First-principles data

1. CoSi₂ (cobalt disilicide), A step (close-packed, with a square microfacet) on the (111) surface, fluorite structure, unreconstructed, terrace ending in a whole Si-Co-Si layer, one layer high, from the vicinal (113) surface with terraces 5.4 Å wide, third lowest-energy edge termination in PBEsol at midway chemical potentials, whose least coordinated atom is Co with 4 neighbours, with 1 fewer Si atom per period than the crystal and its terraces would have: PBEsol drop in ledge energy per repeat length on geometry optimization 135 meV, broken-bond count per step-edge repeat length (terrace contribution subtracted, neighbour cut-off 2.76 Å) 2.67, period along the step edge 3.76 Å, step height h 3.07 Å
2. Ru (ruthenium) in P6₃/mmc, step along [-12-10] on the (10-10) surface, unreconstructed, terrace ending in a close pair of planes, one layer high, from the vicinal (40-41) surface with terraces 16.9 Å wide, lowest-energy edge termination in PBEsol, whose least coordinated atom is Ru with 8 neighbours: PBEsol drop in ledge energy per repeat length on geometry optimization 30 meV, broken-bond count per step-edge repeat length (terrace contribution subtracted, neighbour cut-off 3.15 Å) 1, period along the step edge 2.69 Å, step height h 2.33 Å
3. NiSi2, A step (close-packed, with a square microfacet) on the (111) surface, fluorite structure, unreconstructed, terrace ending in a whole Si-Ni-Si layer, one layer high, from the vicinal (113) surface with terraces 5.5 Å wide, lowest-energy edge termination in PBEsol at midway chemical potentials, whose least coordinated atom is Si with 5 neighbours, stoichiometric: PBEsol drop in ledge energy per repeat length on geometry optimization 185 meV, broken-bond count per step-edge repeat length (terrace contribution subtracted, neighbour cut-off 2.80 Å) 2.67, period along the step edge 3.81 Å, step height h 3.11 Å